When a (1 0 1)-oriented Al<sub>4</sub>MgPd<sub>5</sub> surface in P4/mmm, #123 (8.9 Å film) is calculated with r2SCAN meta-GGA, the work function is 4.14 eV.
When the point defect V<sub>S</sub><sup>0</sup> in As<sub>3</sub>S<sub>2</sub>TeY<sub>6</sub> in C2/m, #12 (36-atom cell) is calculated with HSE06 hybrid DFT, the density of states within about 0.4 eV of the Fermi level is 0.301 states/eV per atom.
We ran DFT (PBEsol) on vanadium at the Ga position in rhombohedral perovskite GaLaO<sub>3</sub> (1 in 8) and found that its substitution energy is -0.79 eV.
When AsSc<sub>3</sub>Se<sub>2</sub> in C2/m, #12 is calculated with r2SCAN meta-GGA, the lattice constant a is 6.683 Å, the lattice constant b is 11.64 Å, the lattice constant c is 3.868 Å, the density is 4.974 g/cm³, the mean distance to the nearest neighbour is 2.695 Å and the mean distance from Se to its 6 nearest neighbours is 2.763 Å.
When the point defect Ni<sub>Ta</sub> in wolframite InO<sub>4</sub>Ta in P2/c, #13 (1 in 4) is calculated with HSE06 hybrid DFT, the calculated widest gap near the Fermi level is 2.036 eV, the calculated gap between filled and empty levels is 0.630 eV, the net spin moment of the cell is 1 μB and the largest spin moment on one atom is 0.439 μB.
When CoCrIr<sub>2</sub> in P4/mmm, #123 is calculated with MACE-MPA-0 (machine-learned potential), the bulk modulus is 280 GPa.
We ran r2SCAN meta-GGA on the point defect Br<sub>Cl</sub> in CdCl<sub>6</sub>Cs<sub>2</sub>Sn in Fm-3m, #225 (1 in 18) and found that its substitution energy is 0.35 eV.
When the point defect In<sub>Si</sub> in wurtzite-derived BeN<sub>2</sub>Si (1 in 8) is calculated with HSE06 hybrid DFT (remark: doubtful: it includes the strain energy of another functional's geometry), the substitution energy is 7.31 eV.
When Mn substituting for Nb in Hf2NbWC4 in P-1 (1 in 4) is calculated with DFT (PBEsol), the density of states within about 0.4 eV of the Fermi level is 0.326 states/eV per atom, the spin polarisation near the Fermi level is -1.80 %, the net spin moment of the cell is 2.31 μB and the largest spin moment on one atom is 2.238 μB.
When As<sub>2</sub>NbTi<sub>2</sub>Zr in Cmcm, #63 is calculated with r2SCAN meta-GGA, the bulk modulus is 157 GPa.
When Sr4SeSI4 in C2/m is calculated with PBEsol+D3, the calculated band gap is 2.77 eV.
We ran r2SCAN+rVV10 on a (0 1 0)-oriented arsenopyrite-type AsFeSe surface (5.8 Å film) and found that its ionization energy is 4.98 eV.
When Fe2Pt5Pd5 in C2/m is calculated with PBEsol+DMFT, the largest lasting moment of a d shell in the paramagnet is 2.958 μB and the largest instantaneous moment of a d shell is 3.086 μB.
We ran HSE06 hybrid DFT on the point defect Sn<sub>Sb</sub> in BO<sub>3</sub>SbSr<sub>3</sub> in P6<sub>3</sub>/mmc, #194 (1 in 6) and found that its calculated widest gap near the Fermi level is 1.642 eV, its calculated gap between filled and empty levels is 0.547 eV, its net spin moment of the cell is 1 μB and its largest spin moment on one atom is 0.275 μB.
We ran r2SCAN meta-GGA on AsNi<sub>2</sub>Sn in Pmmn, #59 and found that its density of states within about 0.2 eV of the Fermi level is 0.519 states/eV per atom.
When Ca2Pd5PtAl4 in Cmmm is calculated with HSEsol (remark: doubtful: the cell and its end members may not have kept one structure), the energy of mixing from CaPt3Al2 and CaPd3Al2 in the P6/mmm structure is -5.218 meV/atom.